{"compound": "monoclinic In3Ga3AsP5", "space_group": "No. 6", "method": "PBEsol", "volume per atom [Å³ per atom]": 24.3}
{"compound": "RuCu3Ti5", "space_group": "I-4m2", "method": "r2SCAN", "volume per atom [Å³ per atom]": 16.8}